## α-quartz SiO2(10-10) with 7.6 vicinal silanols per nm², etch step (*O)3SiF + HF(g) + NH3(g) → (*O)2SiF2 + *OH + NH3(g) (HF breaking the Si-O back bond, with NH3 as the proton's relay), 1.31 nm² cell
RPBE//r2SCAN+rVV10 results
remark: r2SCAN+rVV10 missed its lab check on barriers; a higher saddle may lie on the way; a proton is already shared or passed in the adsorbed state; the reference surface relaxed to a lower form
energy barrier from the adsorbed reactants to the transition state: 2.18 eV

## Ge(100)-(2×1), with one SH and one H on each dimer, and every SH on the same side of the row, reaction S-H* + WF6 → S-WF5* + HF (first ligand exchange), 1.28 nm² cell
RPBE//r2SCAN+rVV10 results
remark: r2SCAN+rVV10 missed its lab check on barriers
activation barrier from the adsorbed state: 1.53 eV
transition state energy with respect to the isolated reactants: 1.83 eV
energy barrier of the reverse surface reaction, from adsorbed products: 0.42 eV
overall energy barrier including desorption (largest rise from any state to a later one): 1.83 eV